| Formula | Space group | Case | Theory | Result |
|---|---|---|---|---|
| AlSbTe3 | #11 | (010) facet, 4.0 Å thick layer | DFT-PBEsol | E_surf 0.18 J m-2 |
| IrPd2Zn5 | #139 | - | BLYP | electronic DOS in a window of about ±0.2 eV centered on the Fermi energy 0.264 states/eV per atom |
| Rh2ScSi2 | #139 | - | HSE03 | electronic DOS in a window of about ±0.2 eV centered on the Fermi energy 0.332 states/eV per atom |
| CsF7Y2 | #65 | neutral point defect V_F (site 3 of 3), 40-atom cell, chemical potentials of the pure elements | hybrid DFT (HSE06) | defect formation enthalpy ΔHf 6.64 eV |